Calculated properties

Formula	System	Method	Remark	Result
SiH3(NMe2) adsorbed on bare 4H-SiC(11-20)	coverage 0.93 per nm², intact	r²SCAN+rVV10	at best metastable, as a reacted form is lower in r2SCAN+rVV10	surface deformation energy 0.33 eV; ΔE<sub>def</sub> of the adsorbate 0.48 eV; interaction term of the adsorption energy, with adsorbate and surface in their deformed geometries -2.57 eV; nonlocal dispersion contribution to the adsorption energy -0.45 eV
monoclinic HfO<sub>2</sub>	Lu substitutional on Hf (LuHf), charge -1, atom: O with 2 Hf at 2.00 to 2.08 Å and 1 Lu at 2.14 Å, 2.1 Å from the defect	r²SCAN	-	net Bader charge on O in the ground state -1.31 e; Δq<sub>Bader</sub>(O) relative to the pristine bulk -0.01 e
amorphous HfO<sub>2</sub> on an amorphous Al<sub>2</sub>O<sub>3</sub> substrate	O atom (bonded to 2 Al at 1.70 to 1.76 Å with an angle of 145°; 4.4 Å from the defect's centre; 5.5 Å into the amorphous Al2O3 from the other interface) at an O vacancy (charge 0; 4.2 Å into the amorphous Al2O3 from the interface) in a stack	PBEsol ΔSCF on HSE06 geometries	atoms' shifts narrowly missed their lab check; one small model of the interface; not converged with the cell's size	O 1s chemical shift relative to the same atom in the absence of the defect 0.15 eV; O 1s core-level shift in the initial-state approximation, with respect to the same atom in the absence of the defect 0.15 eV
fluorinated β-Ga<sub>2</sub>O<sub>3</sub>(010) with 11.6 F/nm²	ligand transfer F* + SnCl4 → Cl* + SnFCl3, which hands Cl to a top Ga atom (originally bonded to 3 F and 2 O), A = 1.37 nm² per surface cell	r²SCAN+rVV10	not checked against measurements; the surface is metastable, as it has a lower form	lowest bound-state energy found, referenced to the separated reactants -1.93 eV; ΔE (most strongly bound state found → separated products) 1.87 eV